Calculated properties

Compound	Space group	Case	Functional	Result
Sn2SSe	-	sheet, +2.4% uniaxial strain along a shortest lattice vector	rev-vdW-DF2	strain-induced change in total energy 2.607 meV per atom; uniaxial stress (tension positive) 0.807 N/m
Ru$_{2}$PS$_{2}$Br	P2$_{1}$, no. 4	+0.75% (001) biaxial strain	DFT-LDA	strain-induced change in total energy 2.131 meV per atom; mean in-plane stress (negative in compression) 2.872 GPa
w-BN	P6$_{3}$mc, no. 186	+3% axial strain along [11$\bar{2}$0] at fixed cross-section	non-SCC DFTB (tight binding)	strain-induced change in total energy 11.09 meV per atom; uniaxial normal stress (compression negative) 17.66 GPa
Al$_{3}$P$_{2}$As	C222, no. 21	+1.6% (001) biaxial strain	PET-OMat-S (machine-learned potential)	strain-induced change in total energy 4.033 meV per atom; mean in-plane stress (negative in compression) 1.835 GPa
fluorite CdF$_{2}$	-	uniaxial [110] strain of -3%	PET-OMat-S (machine-learned potential)	strain-induced change in total energy 2.110 meV per atom; uniaxial normal stress (compression negative) -1.757 GPa
GaAl$_{6}$As$_{5}$Sb$_{2}$	R3m, no. 160	+1.6% (0001) biaxial strain	GFN1-xTB (tight binding)	strain-induced change in total energy 4.236 meV per atom; mean in-plane stress (negative in compression) 1.789 GPa
MoS$_{2}$	-	ultrathin sheet, uniaxial strain of +1.6% in the sheet plane, transverse to the shortest primitive vector, no Poisson relaxation	DFT (PBE)	strain-induced change in total energy 2.739 meV per atom; uniaxial stress (tension positive) 2.008 N/m
Ba$_{2}$YTaF$_{12}$	C222, no. 21	+2% axial strain along [010] at fixed cross-section	DFT (PBEsol)	strain-induced change in total energy 1.389 meV per atom; uniaxial normal stress (compression negative) 2.151 GPa